interstitial Ga near the interface of a-SiO₂ on a-InGaZnO₄ (interface model 2), in a-InGaZnO₄, 0.9 Å from interface 2, nearest neighbours 5 O (q = +3) and 3 O + 1 Si (q = +1) by r²SCAN (remark: one site in one model; shallow levels aren't counted) -> lowest-formation-energy charge state across the whole amorphous InGaZnO₄ band gap 3 e